Relaxed structures from a DFT study of CH3 adsorbed on Ir(111) precovered with 2.9 PF3 per nm²

They can include metastable forms and reference structures, such as a clean host or a free molecule. Learned potentials proposed many of the starting structures, and made any amorphous part.

A slab (CF9H3Ir96P3), relaxed in rev-vdW-DF2 with the first 64 atoms held:
112
Lattice="10.9144 0 0 -5.4572 9.4522 0 0 0 27.5" pbc="T T F"
Ir 1.364 0.788 6
Ir 4.093 0.788 6
Ir 6.822 0.788 6
Ir 9.55 0.788 6
Ir 0 3.151 6
Ir 2.729 3.151 6
Ir 5.457 3.151 6
Ir 8.186 3.151 6
Ir -1.364 5.514 6
Ir 1.364 5.514 6
Ir 4.093 5.514 6
Ir 6.822 5.514 6
Ir -2.729 7.877 6
Ir 0 7.877 6
Ir 2.729 7.877 6
Ir 5.457 7.877 6
Ir 0 0 8.228
Ir 2.729 0 8.228
Ir 5.457 0 8.228
Ir 8.186 0 8.228
Ir -1.364 2.363 8.228
Ir 1.364 2.363 8.228
Ir 4.093 2.363 8.228
Ir 6.822 2.363 8.228
Ir -2.729 4.726 8.228
Ir 0 4.726 8.228
Ir 2.729 4.726 8.228
Ir 5.457 4.726 8.228
Ir -4.093 7.089 8.228
Ir -1.364 7.089 8.228
Ir 1.364 7.089 8.228
Ir 4.093 7.089 8.228
Ir 0 1.575 10.456
Ir 2.729 1.575 10.456
Ir 5.457 1.575 10.456
Ir 8.186 1.575 10.456
Ir -1.364 3.938 10.456
Ir 1.364 3.938 10.456
Ir 4.093 3.938 10.456
Ir 6.822 3.938 10.456
Ir -2.729 6.301 10.456
Ir 0 6.301 10.456
Ir 2.729 6.301 10.456
Ir 5.457 6.301 10.456
Ir -4.093 8.665 10.456
Ir -1.364 8.665 10.456
Ir 1.364 8.665 10.456
Ir 4.093 8.665 10.456
Ir 1.364 0.788 12.684
Ir 4.093 0.788 12.684
Ir 6.822 0.788 12.684
Ir 9.55 0.788 12.684
Ir 0 3.151 12.684
Ir 2.729 3.151 12.684
Ir 5.457 3.151 12.684
Ir 8.186 3.151 12.684
Ir -1.364 5.514 12.684
Ir 1.364 5.514 12.684
Ir 4.093 5.514 12.684
Ir 6.822 5.514 12.684
Ir -2.729 7.877 12.684
Ir 0 7.877 12.684
Ir 2.729 7.877 12.684
Ir 5.457 7.877 12.684
Ir 2.732 -0.001 14.893
Ir 5.465 0.008 14.909
Ir -1.36 2.359 14.893
Ir 1.371 2.371 14.912
Ir 4.105 2.357 14.905
Ir 6.819 2.352 14.91
Ir -2.722 4.733 14.91
Ir 0.012 4.719 14.904
Ir 2.725 4.716 14.912
Ir 5.46 4.724 14.893
Ir -4.085 7.085 14.904
Ir -1.366 7.081 14.91
Ir 1.37 7.088 14.894
Ir 4.1 7.099 14.913
Ir 2.738 9.447 14.906
Ir 5.452 9.442 14.911
Ir 2.73 1.549 17.065
Ir 0.004 1.569 17.065
Ir 8.207 1.589 17.066
Ir -1.367 3.922 17.064
Ir 4.12 3.949 17.067
Ir 6.833 3.945 17.061
Ir 0.011 6.313 17.062
Ir 2.735 6.297 17.064
Ir 5.471 6.277 17.067
Ir 1.368 8.636 17.066
Ir -4.061 8.664 17.064
Ir -1.361 8.655 17.064
Ir -2.722 6.298 17.212
Ir 5.466 1.571 17.304
Ir 1.37 3.934 17.296
Ir 4.103 8.659 17.307
C -2.685 6.26 19.334
P 5.468 1.548 19.457
P 1.361 3.95 19.451
P 4.11 8.68 19.459
H -2.516 5.231 19.679
H -3.646 6.625 19.717
H -1.873 6.907 19.695
F 6.058 0.3 20.214
F 9.111 0.525 20.222
F 4.104 1.639 20.235
F 1.016 2.628 20.229
F 6.244 2.667 20.242
F 2.676 4.329 20.225
F 0.378 4.913 20.212
F 3.229 7.641 20.245
F 5.462 8.445 20.23

A slab (CF9H3Ir96P3), relaxed in rev-vdW-DF2 with the first 64 atoms held:
112
Lattice="10.9144 0 0 -5.4572 9.4522 0 0 0 27.5" pbc="T T F"
Ir 1.364 0.788 6
Ir 4.093 0.788 6
Ir 6.822 0.788 6
Ir 9.55 0.788 6
Ir 0 3.151 6
Ir 2.729 3.151 6
Ir 5.457 3.151 6
Ir 8.186 3.151 6
Ir -1.364 5.514 6
Ir 1.364 5.514 6
Ir 4.093 5.514 6
Ir 6.822 5.514 6
Ir -2.729 7.877 6
Ir 0 7.877 6
Ir 2.729 7.877 6
Ir 5.457 7.877 6
Ir 0 0 8.228
Ir 2.729 0 8.228
Ir 5.457 0 8.228
Ir 8.186 0 8.228
Ir -1.364 2.363 8.228
Ir 1.364 2.363 8.228
Ir 4.093 2.363 8.228
Ir 6.822 2.363 8.228
Ir -2.729 4.726 8.228
Ir 0 4.726 8.228
Ir 2.729 4.726 8.228
Ir 5.457 4.726 8.228
Ir -4.093 7.089 8.228
Ir -1.364 7.089 8.228
Ir 1.364 7.089 8.228
Ir 4.093 7.089 8.228
Ir 0 1.575 10.456
Ir 2.729 1.575 10.456
Ir 5.457 1.575 10.456
Ir 8.186 1.575 10.456
Ir -1.364 3.938 10.456
Ir 1.364 3.938 10.456
Ir 4.093 3.938 10.456
Ir 6.822 3.938 10.456
Ir -2.729 6.301 10.456
Ir 0 6.301 10.456
Ir 2.729 6.301 10.456
Ir 5.457 6.301 10.456
Ir -4.093 8.665 10.456
Ir -1.364 8.665 10.456
Ir 1.364 8.665 10.456
Ir 4.093 8.665 10.456
Ir 1.364 0.788 12.684
Ir 4.093 0.788 12.684
Ir 6.822 0.788 12.684
Ir 9.55 0.788 12.684
Ir 0 3.151 12.684
Ir 2.729 3.151 12.684
Ir 5.457 3.151 12.684
Ir 8.186 3.151 12.684
Ir -1.364 5.514 12.684
Ir 1.364 5.514 12.684
Ir 4.093 5.514 12.684
Ir 6.822 5.514 12.684
Ir -2.729 7.877 12.684
Ir 0 7.877 12.684
Ir 2.729 7.877 12.684
Ir 5.457 7.877 12.684
Ir 0.003 0.005 14.912
Ir 5.464 0.005 14.913
Ir -1.356 2.356 14.913
Ir 1.362 2.356 14.913
Ir 4.103 2.357 14.913
Ir 6.82 2.354 14.912
Ir -2.722 4.728 14.91
Ir 0.008 4.721 14.882
Ir 2.734 4.732 14.913
Ir 5.462 4.722 14.882
Ir -4.086 7.084 14.912
Ir -1.364 7.083 14.91
Ir 1.376 7.085 14.912
Ir 4.091 7.084 14.914
Ir 2.735 9.448 14.884
Ir -2.723 9.45 14.882
Ir 2.741 1.559 17.066
Ir 8.198 1.562 17.067
Ir -1.351 3.943 17.068
Ir 1.364 3.942 17.066
Ir 4.117 3.93 17.065
Ir 6.827 3.947 17.063
Ir 0.004 6.288 17.061
Ir 5.485 6.288 17.069
Ir -4.068 8.648 17.062
Ir -1.371 8.655 17.07
Ir 1.385 8.655 17.067
Ir 4.096 8.666 17.07
Ir -2.712 6.292 17.218
Ir 0.014 1.568 17.307
Ir 5.471 1.564 17.308
Ir 2.747 6.292 17.307
C -2.688 6.28 19.34
P 0.019 1.568 19.459
P 5.472 1.565 19.46
P 2.747 6.288 19.459
H 7.663 5.409 19.703
H -1.65 6.223 19.697
H -3.155 7.203 19.71
F 0.676 0.363 20.228
F 6.125 0.358 20.229
F 4.104 1.601 20.233
F 9.566 1.603 20.234
F 0.737 2.736 20.229
F 6.191 2.731 20.231
F 3.401 5.082 20.228
F 1.379 6.323 20.233
F 3.465 7.455 20.232

A slab (CF9H3Ir96P3), relaxed in rev-vdW-DF2 with the first 64 atoms held:
112
Lattice="10.9144 0 0 -5.4572 9.4522 0 0 0 27.5" pbc="T T F"
Ir 1.364 0.788 6
Ir 4.093 0.788 6
Ir 6.822 0.788 6
Ir 9.55 0.788 6
Ir 0 3.151 6
Ir 2.729 3.151 6
Ir 5.457 3.151 6
Ir 8.186 3.151 6
Ir -1.364 5.514 6
Ir 1.364 5.514 6
Ir 4.093 5.514 6
Ir 6.822 5.514 6
Ir -2.729 7.877 6
Ir 0 7.877 6
Ir 2.729 7.877 6
Ir 5.457 7.877 6
Ir 0 0 8.228
Ir 2.729 0 8.228
Ir 5.457 0 8.228
Ir 8.186 0 8.228
Ir -1.364 2.363 8.228
Ir 1.364 2.363 8.228
Ir 4.093 2.363 8.228
Ir 6.822 2.363 8.228
Ir -2.729 4.726 8.228
Ir 0 4.726 8.228
Ir 2.729 4.726 8.228
Ir 5.457 4.726 8.228
Ir -4.093 7.089 8.228
Ir -1.364 7.089 8.228
Ir 1.364 7.089 8.228
Ir 4.093 7.089 8.228
Ir 0 1.575 10.456
Ir 2.729 1.575 10.456
Ir 5.457 1.575 10.456
Ir 8.186 1.575 10.456
Ir -1.364 3.938 10.456
Ir 1.364 3.938 10.456
Ir 4.093 3.938 10.456
Ir 6.822 3.938 10.456
Ir -2.729 6.301 10.456
Ir 0 6.301 10.456
Ir 2.729 6.301 10.456
Ir 5.457 6.301 10.456
Ir -4.093 8.665 10.456
Ir -1.364 8.665 10.456
Ir 1.364 8.665 10.456
Ir 4.093 8.665 10.456
Ir 1.364 0.788 12.684
Ir 4.093 0.788 12.684
Ir 6.822 0.788 12.684
Ir 9.55 0.788 12.684
Ir 0 3.151 12.684
Ir 2.729 3.151 12.684
Ir 5.457 3.151 12.684
Ir 8.186 3.151 12.684
Ir -1.364 5.514 12.684
Ir 1.364 5.514 12.684
Ir 4.093 5.514 12.684
Ir 6.822 5.514 12.684
Ir -2.729 7.877 12.684
Ir 0 7.877 12.684
Ir 2.729 7.877 12.684
Ir 5.457 7.877 12.684
Ir 0.004 0.004 14.914
Ir 5.464 0.006 14.912
Ir -1.356 2.355 14.912
Ir 1.362 2.356 14.913
Ir 4.104 2.357 14.913
Ir 6.821 2.355 14.913
Ir -2.724 4.728 14.91
Ir 0.009 4.721 14.882
Ir 2.734 4.732 14.913
Ir 5.462 4.722 14.882
Ir -4.085 7.085 14.912
Ir -1.363 7.083 14.91
Ir 1.375 7.085 14.913
Ir 4.09 7.084 14.912
Ir -2.723 9.45 14.882
Ir 2.735 9.448 14.884
Ir 2.747 1.559 17.065
Ir 8.204 1.562 17.067
Ir -1.351 3.942 17.061
Ir 1.361 3.937 17.066
Ir 4.113 3.935 17.066
Ir 6.826 3.948 17.07
Ir 0.003 6.288 17.068
Ir 5.484 6.288 17.062
Ir -4.067 8.647 17.069
Ir -1.37 8.655 17.064
Ir 1.381 8.661 17.067
Ir 4.093 8.661 17.07
Ir -2.713 6.292 17.219
Ir 0.017 1.565 17.308
Ir 5.474 1.569 17.308
Ir 2.742 6.293 17.307
C -2.69 6.276 19.341
P 0.021 1.566 19.46
P 5.473 1.568 19.46
P 2.745 6.289 19.459
H -2.082 5.433 19.697
H 7.195 6.172 19.71
H -2.261 7.221 19.704
F 4.811 0.368 20.231
F 10.269 0.37 20.232
F 1.394 1.584 20.228
F 6.845 1.593 20.23
F -0.677 2.743 20.234
F 4.768 2.741 20.233
F 2.078 5.09 20.229
F 4.116 6.308 20.229
F 2.043 7.464 20.234

A slab (F9Ir96P3), relaxed in rev-vdW-DF2 with the first 64 atoms held:
108
Lattice="10.9144 0 0 -5.4572 9.4522 0 0 0 27.5" pbc="T T F"
Ir 1.364 0.788 6
Ir 4.093 0.788 6
Ir 6.822 0.788 6
Ir 9.55 0.788 6
Ir 0 3.151 6
Ir 2.729 3.151 6
Ir 5.457 3.151 6
Ir 8.186 3.151 6
Ir -1.364 5.514 6
Ir 1.364 5.514 6
Ir 4.093 5.514 6
Ir 6.822 5.514 6
Ir -2.729 7.877 6
Ir 0 7.877 6
Ir 2.729 7.877 6
Ir 5.457 7.877 6
Ir 0 0 8.228
Ir 2.729 0 8.228
Ir 5.457 0 8.228
Ir 8.186 0 8.228
Ir -1.364 2.363 8.228
Ir 1.364 2.363 8.228
Ir 4.093 2.363 8.228
Ir 6.822 2.363 8.228
Ir -2.729 4.726 8.228
Ir 0 4.726 8.228
Ir 2.729 4.726 8.228
Ir 5.457 4.726 8.228
Ir -4.093 7.089 8.228
Ir -1.364 7.089 8.228
Ir 1.364 7.089 8.228
Ir 4.093 7.089 8.228
Ir 0 1.575 10.456
Ir 2.729 1.575 10.456
Ir 5.457 1.575 10.456
Ir 8.186 1.575 10.456
Ir -1.364 3.938 10.456
Ir 1.364 3.938 10.456
Ir 4.093 3.938 10.456
Ir 6.822 3.938 10.456
Ir -2.729 6.301 10.456
Ir 0 6.301 10.456
Ir 2.729 6.301 10.456
Ir 5.457 6.301 10.456
Ir -4.093 8.665 10.456
Ir -1.364 8.665 10.456
Ir 1.364 8.665 10.456
Ir 4.093 8.665 10.456
Ir 1.364 0.788 12.684
Ir 4.093 0.788 12.684
Ir 6.822 0.788 12.684
Ir 9.55 0.788 12.684
Ir 0 3.151 12.684
Ir 2.729 3.151 12.684
Ir 5.457 3.151 12.684
Ir 8.186 3.151 12.684
Ir -1.364 5.514 12.684
Ir 1.364 5.514 12.684
Ir 4.093 5.514 12.684
Ir 6.822 5.514 12.684
Ir -2.729 7.877 12.684
Ir 0 7.877 12.684
Ir 2.729 7.877 12.684
Ir 5.457 7.877 12.684
Ir 0.003 0.009 14.913
Ir 2.734 0.005 14.887
Ir 5.466 0.011 14.912
Ir -1.354 2.351 14.911
Ir 1.363 2.357 14.915
Ir 4.103 2.358 14.916
Ir 6.816 2.351 14.914
Ir 0.014 4.718 14.887
Ir 2.733 4.73 14.915
Ir 5.455 4.719 14.887
Ir 8.19 4.713 14.896
Ir -1.351 7.092 14.896
Ir 1.379 7.085 14.913
Ir 4.086 7.083 14.911
Ir 6.817 7.092 14.899
Ir 2.735 9.448 14.886
Ir 2.747 1.558 17.068
Ir 8.205 1.562 17.069
Ir 1.361 3.937 17.067
Ir 4.113 3.937 17.068
Ir -1.362 3.954 17.067
Ir 6.836 3.954 17.073
Ir -2.712 6.292 17.075
Ir -0.011 6.291 17.073
Ir 5.498 6.293 17.068
Ir -4.066 8.635 17.073
Ir -1.37 8.643 17.069
Ir 1.382 8.66 17.068
Ir 4.096 8.66 17.07
Ir 0.016 1.566 17.302
Ir 5.474 1.568 17.301
Ir 2.742 6.293 17.301
P 0.02 1.567 19.457
P 5.477 1.558 19.456
P 2.754 6.288 19.456
F 4.826 0.35 20.217
F 10.271 0.367 20.226
F 1.395 1.587 20.218
F 6.853 1.585 20.217
F -0.679 2.741 20.229
F 4.769 2.723 20.237
F 2.092 5.085 20.222
F 4.129 6.305 20.212
F 2.056 7.46 20.236
